DFT results

detailed balance with unit sticking on r2SCAN+rVV10//rev-vdW-DF2 run on CH3 adsorbed on Al-terminated NiAl(100) (remark: the same calculation in rev-vdW-DF2 missed its lab check on binding energies) finished: desorption rate constant at 200 °C, log10(k/s⁻¹) = -11.1, desorption rate constant at 300 °C, log10(k/s⁻¹) = -6.5, desorption rate constant at 400 °C, log10(k/s⁻¹) = -3.3